DFT results

Hf₂ZrGeO₈ (I4̄2m) was studied in r2SCAN, where its bulk modulus K equals 224 GPa.
Within PBEsol+U, Mn₇Ti₂O₁₈ (C2/m) is found to have a low-frequency dielectric constant of 25.0.
K10Sn(PO4)4 (P1) was studied in r2SCAN+rVV10, where its formation energy ΔEcp relative to the most competing phases equals 15 meV/atom.
PtTi2O6 (P42/mnm) (temperature: 300) was studied in Boltzmann equation in PET-MAD, on a structure that the potential relaxed and DFT didn't, where its MLIP-predicted mean relative line width of the phonon modes at 300 K from the Peierls-Boltzmann equation equals 9.38 %.
K₄LiGaV₄O₁₄ (P4̄) (temperature: 300) was studied in Boltzmann equation in PET-MAD, on a structure that the potential relaxed and DFT didn't, where its MLIP-predicted mean relative line width of the phonon modes at 300 K from the Peierls-Boltzmann equation equals 11.66 %.
Ba₃GaAl₅Si₂O₁₆ (P1) was studied in r2SCAN, where its calculated lowest direct bandgap equals 4.85 eV.
Within r2SCAN, AgGaSi₂As₄ (I4̄2m) is found to have an average volume per atom of 22.4 Å^3/atom.
ThNiCuSi₂ (I4̄m2) was studied in PBEsol, where its modulus of rigidity equals 83 GPa and its E equals 211 GPa.